| Compound | Space group | Functional | Palladium 4d occupation number per atom | Mean energy of the filled palladium 4d states measured from the Fermi level [eV] | Aluminum 3p occupation number per atom | Mean energy of the filled aluminum 3p states measured from the Fermi level [eV] | Silicon 3p occupation number per atom | Mean energy of the filled silicon 3p states measured from the Fermi level [eV] |
|---|---|---|---|---|---|---|---|---|
| hexagonal Sr3PdAl3Si2 | P-62m, hexagonal | DFT (r2SCAN) | 9.4 | -3.11 | 2.4 | -2.59 | 3.5 | -1.75 |